We ran DFT-r2SCAN on (111) cleavage with Ta replacing Cu atoms at the fracture plane in copper (#225) (1 Ta per 4 primitive in-plane unit cells (planar density 4.52 × 10¹⁴ cm⁻²), electrically neutral cell, fracture plane between layers initially 2.06 Å apart) and found that its cohesive stress at a rigid separation of 2.2 Å is 3.79 GPa.